Calculated properties

1. Ag$_{2}$MgBaSi (I$\bar{4}$m2): r2SCAN enthalpy of formation -0.18 eV per atom
2. Ga$_{2}$Zn$_{2}$Y (Fmmm): r2SCAN volume per atom 17.9 Å3/atom
3. BeTe (F$\bar{4}$3m), +1.5% shear strain between [110] and [001]: PBEsol lowest zone-center optical phonon frequency (negative if imaginary) 468.3 cm^-1
4. CdSnSeTe (Pm), on the lattice of SnGeSeTe: SevenNet-l3i5 (machine-learned potential) lowest zone-center optical phonon frequency (negative if imaginary) 29.22 cm^-1